alpha-quartz SiO2 in P3221, Os on Si's site, charge -1, spin 3/2, about C2 symmetry, nucleus: Os with 4 O at 1.93 to 1.94 Å, part of the defect and with the most spin by HSE06 (remark: transition-metal guests' couplings missed their lab check; much of the isotropic part may be the PAW potential's error; the PAW potential made test molecules' isotropic parts too large; the orbital term is left out, and may be large; the isotropic part lacks core polarization; in a test radical the isotropic part was over 25% off the all-electron value) => isotropic hyperfine parameter a of ¹⁸⁹Os -343 MHz
beta-Si$_3$N$_4$ in P6$_3$/m, substitutional Os on the Si site ($\mathrm{Os_{Si}}$), charge +2, spin 1, about Cs symmetry, nucleus: Os with 4 N at 1.81 to 1.89 Å, part of the defect and with the most spin by HSE06 (remark: transition-metal guests' couplings missed their lab check; the ground state is unsure; much of the isotropic part may be the PAW potential's error; the PAW potential made test molecules' isotropic parts too large; the orbital term is left out, and may be large; the isotropic part lacks core polarization; in a test radical the isotropic part was over 25% off the all-electron value) => isotropic hyperfine parameter a of ¹⁸⁹Os -247 MHz